Simulation summary

crystal; space group; case; theory; result
cubic Rb2PdH6; Fm-3m; (001) biaxial strain, ε = -0.5%; r2SCAN; calculated smallest direct gap 3.826 eV
rhombohedral CsSrCaO6I; R3; -; PBEsol; calculated smallest direct gap 2.529 eV
monoclinic BaHfAsPO8; Cm; +2.4% (100) biaxial strain, out-of-plane dimension fixed; mBJ; calculated smallest direct gap 6.222 eV
BaGaCuS3; Cmcm; -; r²SCANh; calculated smallest direct gap 0.636 eV
ScWN3; C2/m; on the lattice of YWN3; mBJ; calculated smallest direct gap 1.571 eV
SbF3; Ama2; -; GW (G0W0@r²SCAN); "calculated smallest direct gap 7.599 eV; median energy of the optical transitions 10.80 eV"
rhombohedral Bi4Se3Te3; R3m; uniaxial [11-20] strain of +1.6%; LDA; calculated smallest direct gap 0.230 eV
monoclinic C26H10F4S4; P2_1/c; at a pressure of 1.5 GPa; GAM; calculated smallest direct gap 2.057 eV